Simulation summary

Crystal & Symmetry & Functional & Average electron effective mass [mₑ] \\
\hline
Al$_3$P$_3$N$_8$ & P$\bar{6}$, no. 174 & LDA & 0.49 \\